Simulation summary

According to r²SCAN+D3(BJ), C₁₄H₈N₂ in P2₁, #4 (pressurized to 1.5 GPa) (remark: doubtful: two programs disagree under rVV10) has a hole eff. mass (directional harmonic avg.) of 2.138 mₑ.
According to PET-OMAD-S (machine-learned potential), Sc4BP2 in I4/mmm has a cell volume per atom of 18.1 A^3/atom.